Calculated properties

Formula; Space group; Theory; Compression modulus [GPa]
V5SiO8; F-43m; r2SCAN+U; 194
NaCa3RuO6; R-3c; DFT (r2SCAN); 113